| Compound | Symmetry | System | Functional | Remark | Result |
|---|---|---|---|---|---|
| ordered Rb0.4Na0.6Br | C2/m, #12 | under uniaxial strain of +1% in the [001] direction | rSCAN | - | theoretical minimum vertical band gap 4.605 eV |
| MnPt2Pd8 | C2/m | spins alternating (110) planes | PBEsol | - | D_calc 13.48 g/cm^3; average nearest-neighbor distance ⟨dNN⟩ 2.704 Å |
| CdPd2MgSr | I-4m2, #119 | - | LDA (VWN) | - | density of states within about 0.2 eV of the Fermi energy 0.381 states/eV per atom |
| C7H11NO5 | P-1 | +1% uniaxial strain along [010] | rVV10 | doubtful | me* 7.43 m_0 |
| WPtNi2Ge2 | P4mm | - | optPBE-vdW | doubtful: it includes the strain energy of another functional's geometry | ΔEf -0.05 eV per atom |
| V2W2SSe7 | P3m1, #156 | - | SOGGA | - | net magnetic moment μ 0.13 μB/atom |
| HgLi2GeS2Se2 | Fmm2, #42 | -2% equibiaxial strain in (001) | r2SCAN | - | E_strained − E_unstrained 3.612 meV/atom; avg. in-plane stress (+ = tension) -1.295 GPa |
| Mg4SSe2Te | I-42m, #121 | - | PBEsol | - | ΔEf -1.15 eV per atom |
| Fe3TiHfP2 | R3m, #160 | - | MACE-MPA-0 (machine-learned potential) | - | minimum optical phonon frequency ω_min at the Γ point (imaginary modes negative) 96.84 cm⁻¹ |
| Al2In3PSb4 | C2, #5 | - | MACE-MPA-0+D3(BJ) (machine-learned potential) | - | Debye temperature derived from elastic moduli 221.1 K |
| SnRaF6 | R-3, #148 | - | TASK | doubtful | directionally averaged hole effective mass (harmonic mean) 4.815 m_0 |
| Zn2Ni2NbTi | P-3m1, #164 | - | PBEsol | - | ΔEf -0.30 eV per atom |